compound; symmetry; system; theory; remark; result
C15 TaV2; Fd-3m; vanadium-site Nb (Nb(V)), substitution level 1/16; hybrid DFT (HSE06); -; electronic DOS in a window of about ±0.4 eV centered on the Fermi energy 0.883 states/eV per atom
Cu1 La1 O3; R-3c; Cu-site Ag (Ag(Cu)), substitution level 1/8; OFR2; -; electronic DOS in a window of about ±0.4 eV centered on the Fermi energy 0.256 states/eV per atom
Cr1 Hf2 N6 Zr3; P-3m1; Hf-site Mo (Mo(Hf)), substitution level 1/6; DFT (r2SCAN); -; "electronic DOS in a window of about ±0.4 eV centered on the Fermi energy 0.294 states/eV per atom; degree of spin polarisation around EF -6.37 %; largest atomic spin magnetic moment 2.308 μB"
Co1 Mg1 Sc2; P4/mmm; Sc-site Hf (Hf(Sc)), substitution level 1/16; DFT-PBEsol; -; "electronic DOS in a window of about ±0.4 eV centered on the Fermi energy 0.792 states/eV per atom; degree of spin polarisation around EF -1.09 %; total spin moment per cell 4.257 μB; largest atomic spin magnetic moment 0.631 μB"
Mo1 O8 Ti1 V2; Immm; -; DFT-PBEsol; -; "electronic DOS in a window of about ±0.4 eV centered on the Fermi energy 0.543 states/eV per atom; degree of spin polarisation around EF 50.80 %; Voigt–Reuss–Hill shear modulus 109.1 GPa; E_VRH 284.1 GPa; largest atomic spin magnetic moment 1.040 μB; ν_VRH 0.302"
BaAg6In6; C2/m; neutral Ba-on-In antisite (site 1 of 3), 26-atom cell; DFT (r2SCAN); -; electronic DOS in a window of about ±0.4 eV centered on the Fermi energy 0.344 states/eV per atom
hexagonal Pt2Si; -; Pt-site Ni (Ni(Pt)) (11-fold site), Ni doping level: 16.7%; DFT (r2SCAN); -; electronic DOS in a window of about ±0.4 eV centered on the Fermi energy 0.267 states/eV per atom
K3 Mo1 Se4; I-43m; -; DFT (r2SCAN); -; "electronic DOS in a window of about ±0.4 eV centered on the Fermi energy 0.307 states/eV per atom; degree of spin polarisation around EF 95.64 %; largest atomic spin magnetic moment 0.856 μB"
Cu1 Ge2 Ni3 Si2 Sr4; Fmm2; -; optPBE-vdW; doubtful: it relaxed to a cell whose proportions differ from the given one's by over 8%; "electronic DOS in a window of about ±0.4 eV centered on the Fermi energy 0.715 states/eV per atom; alloy formation enthalpy from the P4mm parent compounds Sr2Ni2GeSi and Sr2Cu2GeSi 11.17 meV atom⁻¹"
Ca2 La1 N2; R-3m; -; rVV10; -; electronic DOS in a window of about ±0.4 eV centered on the Fermi energy 0.212 states/eV per atom
Hf1 S2 Se2 Ta1; Cm; -; r2SCAN+SOC; -; electronic DOS in a window of about ±0.4 eV centered on the Fermi energy 0.330 states/eV per atom
Zr2Rh2Ag; P4/mbm; Ti substituting for Zr, 1 in 12; DFT-PBEsol; -; electronic DOS in a window of about ±0.4 eV centered on the Fermi energy 0.702 states/eV per atom